Computed values

According to r²SCAN+rVV10, monoclinic BiLa$_4$SbS$_2$ [P2/m, No. 10] has an elastic constant C$_{11}$ of 112 GPa, an elastic constant C$_{12}$ of 38.0 GPa, an elastic constant C$_{13}$ of 51.4 GPa, an elastic constant C$_{22}$ of 115 GPa, an elastic constant C$_{23}$ of 52.0 GPa and an elastic constant C$_{33}$ of 101 GPa.

At the r²SCAN level, Sc2ZnAs [Amm2] shows a B$_0$ of 92 GPa.